formula; system; method; h_H above the clean-surface top atomic plane [Å]; d_min(H–Ru) [Å]; nearest-neighbor H–H distance between this atom and the rest of the layer [Å]; q_Bader(H) [e]
H_ad on the (10-11) face of Ru; H adlayer at 10.6 at./nm² (7 at./cell), energetically preferred site of the most weakly held atom, rest of the layer still on the surface; rev-vdW-DF2; 0.94; 1.88; 2.74; -0.21